Simulation summary

| Formula | Symmetry | Functional | Result |
|---|---|---|---|
| AcPtGeO$_{6}$ | P312, #149 | r2SCAN | electronic density of states N(E$_{F}$) with SO coupling 0.23 per eV per atom |
| TiPd$_{2}$Pt$_{5}$ | Pbam, #55 | r2SCAN | electronic density of states N(E$_{F}$) with SO coupling 0.84 per eV per atom |
| WCrNiIr | Pmmm, #47 | r2SCAN | electronic density of states N(E$_{F}$) with SO coupling 0.47 per eV per atom; cohesive energy E$_{c}$ including the spin-orbit interaction 5.59 eV per atom |
| La6Bi2Te3S | C2/m | r2SCAN+rVV10 | electronic density of states N(E$_{F}$) with SO coupling 0.33 per eV per atom |
| Ti$_{3}$Ta$_{2}$B$_{6}$ | Cmmm, #65 | r2SCAN | electronic density of states N(E$_{F}$) with SO coupling 0.30 per eV per atom; cohesive energy E$_{c}$ including the spin-orbit interaction 6.97 eV per atom |
| La2RuPt3Al4 | P-4m2 | r2SCAN | electronic density of states N(E$_{F}$) with SO coupling 0.54 per eV per atom; cohesive energy E$_{c}$ including the spin-orbit interaction 5.44 eV per atom |
| Sc$_{6}$Pd$_{5}$Sb | Cmmm, #65 | r2SCAN | electronic density of states N(E$_{F}$) with SO coupling 0.45 per eV per atom |
| L21 UAu$_{2}$In | - | r2SCAN | electronic density of states N(E$_{F}$) with SO coupling 0.69 per eV per atom |
| Li$_{2}$IrSi$_{3}$ | P6$_{3}$/mmc, #194 | r2SCAN | electronic density of states N(E$_{F}$) with SO coupling 0.26 per eV per atom; cohesive energy E$_{c}$ including the spin-orbit interaction 4.42 eV per atom |
| Ta$_{5}$W$_{4}$Mn | P4/mmm, #123 | r2SCAN | electronic density of states N(E$_{F}$) with SO coupling 0.56 per eV per atom; cohesive energy E$_{c}$ including the spin-orbit interaction 7.20 eV per atom |
| TaVMo$_{6}$ | Cmmm, #65 | r2SCAN | electronic density of states N(E$_{F}$) with SO coupling 0.44 per eV per atom |
| Rh$_{5}$SnSi | P4/mmm, #123 | r2SCAN | electronic density of states N(E$_{F}$) with SO coupling 0.74 per eV per atom |
| Ag$_{2}$AuGa | Pnma, #62 | r2SCAN | electronic density of states N(E$_{F}$) with SO coupling 0.23 per eV per atom |
| ZrPtCu | I4mm | r2SCAN | electronic density of states N(E$_{F}$) with SO coupling 0.38 per eV per atom; cohesive energy E$_{c}$ including the spin-orbit interaction 5.61 eV per atom |
| Hf3Fe8Zn | R3m | r2SCAN | electronic density of states N(E$_{F}$) with SO coupling 0.74 per eV per atom; cohesive energy E$_{c}$ including the spin-orbit interaction 4.86 eV per atom |
| HfIrSn | P-62m | r2SCAN | electronic density of states N(E$_{F}$) with SO coupling 0.18 per eV per atom |